## C10H14 (space group P2_1/c)
r2SCAN+rVV10 results
remark: has imaginary modes; without LO-TO splitting
maximum zone-center phonon frequency (no LO-TO splitting): 3167 cm-1

## Ba2YBiO6 (space group R-3)
r²SCAN results
Ba phonon band center: 93 cm-1
Y phonon band center: 205 cm-1
Bi phonon band center: 169 cm-1
O phonon band center: 348 cm-1

## BaCo2(PO4)2 (space group P2_1/c)
r2SCAN+U results
dNN(P–O): 1.53 Å
dNN(Co–O): 1.97 Å
dNN(Ba–O): 2.76 Å

## Ba2BiSbO6 (space group Fm-3m)
HSE results
electronic part of the relative permittivity (εel): 4.62
refraction index: 2.15
optical anisotropy Δn: 0.000
below-gap reflectance: 0.133
electronic part of the polarisability (αel): 20.6 Å³ per formula unit